Compound, Space group, System, Method, Remark, Result
hexagonal BaAl₅(213̄1) slab, P6/mmm, -, r2SCAN+rVV10, -, work function φ 3.50 eV
triclinic Y₁₆CuRu₁₅O₄₈, P1̄, -, r2SCAN meta-GGA, -, B0 200 GPa
cubic Sr₂AuSb, Fm3̄m, -, "r2SCAN, without spin-orbit coupling, averaged at 300 K", -, average effective mass of holes 0.20 m_0
rhombohedral MgZrO₃, R3̄, -, "r2SCAN+rVV10, averaged at 300 K", -, average effective mass of holes 3.68 m_0
monoclinic Co(SCN)₂, C2/m, -, r2SCAN+rVV10, the magnetic order is undecided, total magnetic moment per atom 0.00 μB/atom
rhombohedral Sc₈In₇IrF₄₈, R3̄, -, r2SCAN meta-GGA, -, total magnetic moment per atom 0.00 μB/atom
orthorhombic La₃GaO₆, Cmc2₁, missing O atom (V_O), "the study of a defect (r2SCAN, against HSE06's band edges)", -, defect formation energy at mid-gap under the most favorable growth conditions 0.53 eV
rhombohedral Li₄F₃, R3̄m, -, r2SCAN meta-GGA, -, D_calc 2.10 g/cc; signed distance to the hull of all other phases (positive above) 54 meV/atom; cohesive energy per atom 3.94 eV/atom; electronic density of states at the Fermi level N(EF) 0.05 per eV per atom
tetragonal BaNb₇O₉, P4/mmm, -, DFT (PBEsol), -, total magnetic moment per atom 0.00 μB/atom
monoclinic ordered AgAlTe₁.₅Se₀.₅(101) slab, C2, -, r2SCAN+rVV10, -, surface energy γ 0.48 J m-2
hexagonal ZrFe₆Sn₆, P6/mmm, -, r2SCAN meta-GGA, -, maximum local moment m_max 2.71 μ_B; magnetization 0.00 T; absolute value of the spin polarization at EF 0.00 %; E(lowest non-FM order) − E(FM) -8 meV per magnetic atom
Ni3RuSi2, Pmc21, -, r2SCAN meta-GGA, -, formation energy from the elements -0.54 eV/atom
triclinic TiTa₄S₁₀, P1̄, -, r2SCAN meta-GGA, -, formation energy from the elements -1.25 eV/atom
orthorhombic Y₂CoC, Immm, -, r2SCAN meta-GGA, -, cell volume per atom 20.5 Å³ per atom
PbZn15Ta8N24, P1, -, r2SCANh, -, formation energy from the elements -0.65 eV/atom
davidlloydite (Zn₃(AsO₄)₂·4H₂O), -, -, "the study of doping limits (r2SCAN, against HSE06's band edges)", -, E_CBM − E_pin for n-type doping 0.90 eV; EF − EV at the p-type doping limit 1.95 eV